DFT results

N12 run on Cu4RhTi (space group F-43m, #216), hafnium replacing titanium (HfTi), 1 in 4 finished: substitution energy = -0.67 eV
r²SCAN run on Ti2RuAu (space group P4/mmm) finished: V/N = 15.7 Å³/atom
BLYP run on Sn3Si4Ge7 (space group R3) finished: theoretical energy gap between occupied and unoccupied states = 0.000 eV
HSE run on BiBa2KO5 (space group Immm, #71), (100) slab, 8.6 Å film finished: theoretical direct band gap = 2.942 eV
HSE run on Hg5CdSTe5 (space group Cm, #8), neutral tellurium-on-mercury antisite (TeHg) (site 2 of 5), 36-atom cell, from the pure elements (remark: doubtful: it includes the strain energy of another functional's geometry) finished: ΔEf = 1.76 eV
GGA-PBEsol run on RuCo3Si4 (space group P4/mmm), neutral Si vacancy, 32-atom cell (remark: doubtful: the result may have an error that comes from the set-up or the analysis) finished: mean radial displacement of the defect's first coordination shell (positive outward) = 0.003 Å
HSE run on Zr2N (space group I41/amd), (001) surface, 9.5 Å film finished: density of states N(E) averaged over approximately EF ± 0.2 eV = 0.358 states/eV per atom
r²SCAN run on zinc telluride (space group P6422, #181), molybdenum replacing zinc (MoZn), 1 in 12 finished: total spin magnetic moment of the cell = 2 Bohr magnetons, maximum spin magnetic moment on a single atom = 1.737 Bohr magnetons
GGA-PBEsol run on cesium hexafluorotitanate(IV) (space group Fm-3m, #225) finished: formation energy per atom = -3.30 eV/atom
r2SCAN+rVV10 run on FePSe (space group P21/c, #14), neutral phosphorus monovacancy (VP), 48-atom cell, from the pure elements (remark: doubtful: it includes the strain energy of another functional's geometry) finished: ΔEf = -2.23 eV
r²SCAN run on Mg2NiAg (space group P4/mmm), (110) surface, 10.8 Å film finished: work function = 3.99 eV
r²SCAN run on sodium manganese orthosilicate (space group Pc, #7), neutral oxygen monovacancy (VO) (site 2 of 4), 32-atom cell finished: total spin magnetic moment of the cell = 20 Bohr magnetons, maximum spin magnetic moment on a single atom = 4.178 Bohr magnetons
PET-MAD-S 1.6 (machine-learned potential) run on NbTaC2 (space group P31m, #157), neutral tantalum monovacancy (VTa) (3-fold site), 36-atom cell, from the pure elements finished: ΔEf = 4.04 eV
r2SCAN+rVV10 run on Sn2PbK2Se4 (space group C2/m, #12), (010) slab, 4.2 Å film (remark: doubtful: it includes the strain energy of another functional's geometry) finished: surface energy σ = 0.31 J/m2
HSE run on RuBe2 (space group P63/mmc, #194), (10-10) slab, 7.5 Å film finished: density of states N(E) averaged over approximately EF ± 0.2 eV = 0.396 states/eV per atom
BEEF-vdW run on InZnCsP2 (space group C2/m, #12), (010) slab, 8.3 Å film finished: theoretical energy band gap = 0.68 eV